First-principles data

Compound, Symmetry, Functional, Theoretical smallest direct gap [eV], measured
Sc3Al2BN6, C2/m, GGA-PBE, 0.182, -
tetragonal MgF2, -, GGA-PBEsol, 7.029, band gap 12.0 eV